DFT results

PBE gives Ti2HfCN2 [I4/mmm] a calculated energy gap of 0.00 eV.
PBEsol gives Ti₂Zn₅Rh [I4/mmm, tetragonal] a theoretical density of 7.688 g/cc, a mean nearest-neighbour (NN) spacing of 2.652 Å, an a of 5.303 Å, a lattice constant c of 8.072 Å, a Rh–neighbour distance averaged over the 12 closest atoms of 2.720 Å and a Zn–neighbour distance averaged over the 12 closest atoms of 2.720 Å.
PBEsol predicts that Sb substituting for Cd in CdZnS2 [P3m1] (11.1% Sb) has an a of 3.918 Å, a lattice constant c of 6.665 Å, an average distance from the impurity site to the 4 nearest atoms of 2.654 Å and a ΔV/V (per-atom volumes) of 1.035 %.
PET-OMat-S (machine-learned potential) gives FeNiF₄(010) [Cmmm, orthorhombic] (6.7 Å film) a specific surface energy of 0.58 J m-2.
HSEsol predicts that a neutral Te vacancy (3-fold site) in SnSb2Te4 [R-3m] (28-atom cell) has a calculated width of the largest electronic gap close to EF of 0.255 eV and a calculated highest occupied to lowest unoccupied eigenvalue gap of 0.255 eV.
PBEsol predicts that Fe₃Co₂ [R3̄m, rhombohedral] has a total magnetic moment per atom of 2.25 μB/atom.
PET-OMat-S+D3(BJ) (machine-learned potential) predicts that Rb at the K position (6-fold site) in monoclinic K3GaO3 [C2/m, no. 12] (site fraction 1/12) has a ΔE_sub of 0.27 eV.
PET-MAD-S 1.6 (machine-learned potential) predicts that neutral antisite Mo on the W sublattice (Mo_W) (site 2 of 3) in ordered W₀.₇₅Mo₀.₂₅Te₂ [Pmm2, orthorhombic] (24-atom cell, from the pure elements) (remark: doubtful: it includes the strain energy of another functional's geometry) has a defect formation energy of -0.67 eV.